Crystal  System  Functional  Hirshfeld charge on Mo [e]  Algebraically smallest Hirshfeld charge of an individual carbon monoxide ligand [e]  Highest Hirshfeld charge on any carbonyl ligand [e]  Hirshfeld charge of the py ligand [e]  Hirshfeld Nα − Nβ for the Mo atom  Hirshfeld spin population per carbonyl ligand (minimum value)
gaseous Mo(CO)5(py)⁺  doublet, cation of: pentacarbonyl(pyridine)molybdenum  ωB97X-D3(BJ)  0.33  0.06  0.07  0.34  0.68  0.04